Simulation summary

| compound | symmetry | case | theory | phonon thermal conductivity along the a axis [W m⁻¹ K⁻¹] | κ_L along b [W m⁻¹ K⁻¹] | lattice thermal conductivity along [001] [W m⁻¹ K⁻¹] |
|---|---|---|---|---|---|---|
| Sr6ScCr(BO3)6 | R-3 | at 600 K | r2SCAN+U | 1.4 | 1.4 | 1.9 |